First-principles data

Task: estimate the ωB97X-D3(BJ) result for gaseous RuCpH(CO)2 (name: dicarbonyl(cyclopentadienyl)hydridoruthenium).
Answer: Cp–Ru–H bond angle 120 °